Computed values

Within r2SCAN molecular dynamics, the recoil ejection of SiF from the surface of Si0.5Ge0.5(100)-(2×1), with one H on each dimer atom, then modified (H replaced by F: 1.6 per nm²) (kick along the outward normal to the group SiF as a whole, which has 1 Si-Si and 2 Si-Ge bonds to the surface and whose Si lies 1.55 Å below the highest atom, 1.22 nm² cell at 0 K, one trajectory after a recoil of 7.872 eV) is found to have a largest displacement in the slab (as the SiF comes clear) of 1.45 Å.

The recoil ejection of MoF from the surface of initially clean Mo(100) with 1.3 F atoms added per nm² (MoF kicked as a unit along the outward surface normal, shared ligands included, bound by 9 Mo-Mo and 1 F-Mo bonds, Mo 1.69 Å below the topmost atom, 0.79 nm² supercell, T = 0 K, one 7.926 eV recoil trajectory) was studied in r2SCAN molecular dynamics, where its largest displacement in the slab (as the MoF comes clear) equals 0.29 Å.

The recoil ejection of SiCl from the surface of Si(100)-(2×1), with one H on each dimer atom, then modified (H replaced by Cl: 1.7 per nm²) (kick along the outward normal to the group SiCl as a whole, which has 3 Si-Si bonds to the surface and whose Si lies 1.95 Å below the highest atom, 1.18 nm² cell at 0 K, one trajectory after a recoil of 10.16 eV) was studied in r2SCAN molecular dynamics, where its largest displacement in the slab (as the SiCl comes clear) equals 1.31 Å.